DFT results

According to rev-vdW-DF2, the CH<sub>2</sub>CHCH–H bond-breaking step CH<sub>2</sub>CHCH<sub>2</sub>* → CH<sub>2</sub>CHCH* + H* on Ni-terminated δ-Ni<sub>2</sub>Si(100) (b < a < c) with 11.5 Si nm⁻² preadsorbed (surface cell area 1.05 nm²) (remark: this method missed its lab check on clean surfaces' barriers; the surface itself rearranges; the layer rearranges into a higher form than its reference, and a lower one may exist; the barrier may be too high, as the path starts above the reactants' lowest state) has an E<sub>a</sub> of the reverse step, with the products adsorbed apart as the reference of 1.19 eV.
At the RPBE//rev-vdW-DF2 level, the reaction H2O* + F* → HF* + OH* on Ru(0001) precovered with 11.8 F per nm² (1.02 nm² cell) (remark: an adsorbed state may be short-lived) shows an E<sub>a</sub> of the reverse step, with the products adsorbed apart as the reference of 0.50 eV.
According to RPBE//rev-vdW-DF2, the surface reaction SiH<sub>2</sub>Cl<sub>2</sub>(ad) → SiH<sub>2</sub>Cl(ad) + Cl(ad) on the Si termination of tetragonal WSi<sub>2</sub>(112) in the presence of preadsorbed Si (14.5 atoms per nm²) (surface cell area 1.24 nm²) (remark: the surface itself rearranges; the layer rearranges into a lower form than its reference; the search may have missed a lower arrangement of the layer) has an E<sub>a</sub> of the reverse step, with the products adsorbed apart as the reference of 1.83 eV.
According to rev-vdW-DF2, the decomposition of SiH<sub>2</sub>I<sub>2</sub>* to SiHI<sub>2</sub>* + H* over silicon-terminated CoSi<sub>2</sub>(111) with preadsorbed iodine (6.3 atoms/nm²) (surface cell area 1.12 nm²) (remark: this method missed its lab check on clean surfaces' barriers; the layer rearranges into a lower form than its reference; the layer has a lower arrangement that the search missed) has an E<sub>a</sub> of the reverse step, with the products adsorbed apart as the reference of 0.96 eV.
At the rev-vdW-DF2 level, the reaction Ru(dmbd)* → Ru(CH3C(CH)C(CH2)CH3)* + H* on Ru/Si-terminated CsCl-type RuSi(110) precovered with 14.4 Si per nm² (0.97 nm² cell, dmbd: 2,3-dimethylbutadiene) (remark: this method missed its lab check on clean surfaces' barriers; the surface itself rearranges; an adsorbed state may be short-lived; the barrier may be too high, as the path starts above the reactants' lowest state; the layer rearranges into a higher form than its reference, and a lower one may exist; the barrier may be too low, as DFT didn't follow the whole path) shows an E<sub>a</sub> of the reverse step, with the products adsorbed apart as the reference of 1.42 eV.
According to RPBE//rev-vdW-DF2, O<sub>3</sub>(ads) → O<sub>2</sub>(ads) + O(ads) on Rh(111) at a CO precoverage of 9.9 nm⁻² (surface cell area 1.01 nm²) has an E<sub>a</sub> of the reverse step, with the products adsorbed apart as the reference of 1.77 eV and an energy of the activated complex relative to the reactant in the gas phase of -0.68 eV.
At the optB88-vdW//rev-vdW-DF2 level, the reaction AlH(CH3)2* → AlH(CH3)* + CH3* on Al/Ni-terminated NiAl(110) precovered with 3.0 (EtCp) per nm² (surface cell area 1.64 nm²) (remark: the same calculation in rev-vdW-DF2 missed its lab check on clean surfaces' barriers; an adsorbed state may be short-lived; the saddle has no imaginary mode on a rigid slab) shows an E<sub>a</sub> of the reverse step, with the products adsorbed apart as the reference of 0.02 eV.
According to optB88-vdW//rev-vdW-DF2, the decomposition of SiH<sub>2</sub>Cl<sub>2</sub>* to SiH<sub>2</sub>Cl* + Cl* over silicon-terminated NbSi<sub>2</sub>(10-12) with preadsorbed bromine (6.5 atoms/nm²) (surface cell area 1.53 nm²) (remark: the same calculation in rev-vdW-DF2 missed its lab check on clean surfaces' barriers; the surface itself rearranges; the layer rearranges into a higher form than its reference, and a lower one may exist; only an estimate, as no saddle converged) has an E<sub>a</sub> of the reverse step, with the products adsorbed apart as the reference of 0.88 eV and an energy of the activated complex relative to the reactant in the gas phase of 0.98 eV.
According to RPBE//rev-vdW-DF2, SiH<sub>2</sub>I<sub>2</sub>* → SiHI<sub>2</sub>* + H* on Ni/Si-terminated NiSi(111) with 1.9 acac per nm² (1.54 nm² cell, acac: acetylacetonate) (remark: a lower path may have been missed; the saddle is mainly another motion than the bond's breaking) has an E<sub>a</sub> of the reverse step, with the products adsorbed apart as the reference of 1.20 eV and an energy of the activated complex relative to the reactant in the gas phase of 0.74 eV.
According to rev-vdW-DF2, the reaction AlH(CH<sub>3</sub>)<sub>2</sub>* → AlH(CH<sub>3</sub>)* + CH<sub>3</sub>* on Al/Sc-terminated Al<sub>3</sub>Sc(111) precovered with 5.2 I per nm² (surface cell area 1.16 nm²) (remark: this method missed its lab check on clean surfaces' barriers; only an estimate, as no saddle converged) has an E<sub>a</sub> of the reverse step, with the products adsorbed apart as the reference of 0.86 eV and an energy of the activated complex relative to the reactant in the gas phase of -0.34 eV.
According to RPBE//rev-vdW-DF2, the elementary step Si<sub>3</sub>H<sub>8</sub>* ⟶ SiH<sub>3</sub>SiH<sub>2</sub>* + SiH<sub>3</sub>* on NiSi<sub>2</sub>(111) (Si termination) precovered with 1.7 PF<sub>3</sub>/nm² (surface cell area 1.15 nm²) (remark: an adsorbed state may be short-lived; only an estimate, as no saddle converged) has an E<sub>a</sub> of the reverse step, with the products adsorbed apart as the reference of 2.17 eV.
According to RPBE//rev-vdW-DF2, the reaction CH3OH* → CH3O* + H* on Ir(111) precovered with 1.9 hfac per nm² (1.61 nm² cell, hfac: hexafluoroacetylacetonate) (remark: the barrier may be too high, as the path starts above the reactants' lowest state) has an E<sub>a</sub> of the reverse step, with the products adsorbed apart as the reference of 0.97 eV.
According to r2SCAN+rVV10//rev-vdW-DF2, the elementary step Rh(CH<sub>2</sub>CHCH<sub>2</sub>)(CO)* → Rh(CO)* + CH<sub>2</sub>CHCH<sub>2</sub>* on RhAl(110) (Al/Rh termination) precovered with 4.9 AlCl per nm² (surface cell area 1.01 nm²) (remark: the same calculation in rev-vdW-DF2 missed its lab check on clean surfaces' barriers) has an E<sub>a</sub> of the reverse step, with the products adsorbed apart as the reference of 1.10 eV and a transition-state energy relative to that on the clean surface, both referenced to the gas phase of -0.69 eV.
At the rev-vdW-DF2 level, the reaction Si3H8* → SiH3SiH2* + SiH3* on Co/Si-terminated CoSi(100) precovered with 3.2 Me-amd per nm² (1.56 nm² cell, Me-amd: N,N'-dimethylacetamidinate) (remark: this method missed its lab check on clean surfaces' barriers; the layer has a lower arrangement that the search missed; the barrier may be far too high, as the path may not begin at the reactant's lowest pose; the barrier may be too low, as DFT didn't follow the whole path) shows an E<sub>a</sub> of the reverse step, with the products adsorbed apart as the reference of 2.40 eV and an energy of the activated complex relative to the reactant in the gas phase of 0.93 eV.
At the optB88-vdW//rev-vdW-DF2 level, the decomposition of CH<sub>4</sub>* to CH<sub>3</sub>* + H* over Al/Co-terminated CoAl(110) in the presence of coadsorbed Al(CH<sub>3</sub>) (6.6 nm⁻²) (surface cell area 0.91 nm²) (remark: the same calculation in rev-vdW-DF2 missed its lab check on clean surfaces' barriers; the layer rearranges into a higher form than its reference, and a lower one may exist; the barrier may be too high, as the path starts above the reactants' lowest state) shows an E<sub>a</sub> of the reverse step, with the products adsorbed apart as the reference of 0.58 eV.
At the optB88-vdW//rev-vdW-DF2 level, HI* → H* + I* on I-precovered Mo(321) (6.3 I atoms/nm²) (surface cell area 1.11 nm²) (remark: the same calculation in rev-vdW-DF2 missed its lab check on clean surfaces' barriers) shows an E<sub>a</sub> of the reverse step, with the products adsorbed apart as the reference of 1.92 eV.